Calculated properties

Ir3 Ru2 Zn1 (space group P4/mmm), (110) facet, 3.8 Å film / PBEsol+DMFT / largest local d moment surviving at long times in the paramagnet 0.406 μB / largest unscreened (instantaneous) d-shell local moment 1.652 μB / m*/m_band 1.195
Co5 V4 (space group I4/mmm), (100) facet, 7.6 Å film / GGA-PBEsol / E_surf 3.41 J/m^2
Ca2 Sr1 Zn2 (space group I4/mmm), (100) facet, 7.4 Å film / HSE / DOS within ~0.2 eV of EF 0.649 states/eV per atom
Mo1 Ni2 (space group Cmcm), (001) facet, 10.4 Å film / r²SCAN / E_surf 2.43 J/m^2
Cl1 Sb1 Te1 (space group P3m1) / rVV10 / hole conductivity effective mass (directional harmonic mean) 0.444 m₀
Zr3Ir2PdAl3, (10-10) film, about 12 Å thick (on the ordered crystal's own axes), with Ti for the outermost Zr / optPBE-vdW / work function Φ 4.40 eV
Co3PdN (space group Pm-3m) / PBEsol+DMFT / largest local d moment surviving at long times in the paramagnet 1.089 μB / largest unscreened (instantaneous) d-shell local moment 1.701 μB
S1 Se2 Te1 Zn4 (space group Pm) / Stillinger-Weber (force field) / Voigt–Reuss–Hill shear modulus 34.30 GPa / modulus of elasticity (Hill average) 90.08 GPa / ω_max(Γ) of the simulation cell 425.2 cm-1 / mixing energy relative to Zn4STe3 and Zn4SSe3 in the R3m structure 12.24 meV per atom / Poisson's ratio (Voigt–Reuss–Hill average) 0.313 / aggregate compressional wave velocity VP 4.975 km s⁻¹